Calculated properties

formula & symmetry & case & method & result \\
\hline
ZnAl2GeN4 & Pmn21 & temperature: 300 & DFT-r2SCAN & lattice thermal conductivity along the most conductive direction at 300 K (r2SCAN) 75.81 W/(m·K); isotope-pure κph at T = 300 K, averaged over directions (BTE, r2SCAN) 76.39 W/(m·K); proportion of heat-carrying phonon scattering due to four-phonon interactions in an r2SCAN BTE calculation at 300 K 3.0 %; phonon mean free path at 50% cumulative lattice thermal conductivity at 300 K (BTE, r2SCAN) 588.5 nm; a-axis lattice thermal conductivity at 300 K (r2SCAN, phonon BTE) 75.81 W/(m·K); r2SCAN lattice thermal conductivity κL in the b direction at 300 K from the phonon Boltzmann equation 63.25 W/(m·K) \\
CaMg2Bi2 & P-3m1 & - & DFT-r2SCAN & lattice thermal conductivity along the most conductive direction at 300 K (r2SCAN) 4.90 W/(m·K) \\
MgAl2GeN4 & Pmn21 & temperature: 300 & DFT-r2SCAN & lattice thermal conductivity along the most conductive direction at 300 K (r2SCAN) 91.90 W/(m·K); isotope-pure κph at T = 300 K, averaged over directions (BTE, r2SCAN) 97.16 W/(m·K); proportion of heat-carrying phonon scattering due to four-phonon interactions in an r2SCAN BTE calculation at 300 K 2.0 %; phonon mean free path at 50% cumulative lattice thermal conductivity at 300 K (BTE, r2SCAN) 347.9 nm; a-axis lattice thermal conductivity at 300 K (r2SCAN, phonon BTE) 90.24 W/(m·K); r2SCAN lattice thermal conductivity κL in the b direction at 300 K from the phonon Boltzmann equation 83.59 W/(m·K) \\
Zn3Ta2O8 & C2/c & - & DFT-r2SCAN & lattice thermal conductivity along the most conductive direction at 300 K (r2SCAN) 6.45 W/(m·K) \\